| Formula | Case | Method | Remark | O 1s XPS binding energy shift vs. the mean over O atoms in the defect-free film [eV] |
|---|---|---|---|---|
| gallium zinc oxide (amorphous, 5 Ga per 1 Zn) | O atom (neighbours Ga at 1.83 Å (which has 4 O), Ga at 1.89 Å (5 O), Ga at 1.93 Å (3 O); 3.0 Å from the defect) at an O vacancy (charge 0; the missing O was bonded to 3 Ga; nearest metals Ga at 1.5 Å, Ga at 1.6 Å, Ga at 2.3 Å, Ga at 3.4 Å and Ga at 3.4 Å) | LAK ΔSCF on r2SCAN geometries | not checked against measurements; a learned potential made the glass | -0.16 |